Simulation summary

According to r²SCAN+rVV10, Sb on Mo's site in 2H-MoSe2 in P63/mmc has a nearest-neighbor Sb-Se distance (charge state +1) of 2.64 Å, a displacement of Sb from the lattice site in charge state +1 of 0.06 Å, a nearest-neighbor Sb-Se distance (charge state 0) of 2.62 Å, a displacement of Sb from the lattice site in charge state 0 of 0.18 Å, a nearest-neighbor Sb-Se distance (charge state -1) of 2.62 Å and a displacement of Sb from the lattice site in charge state -1 of 0.25 Å.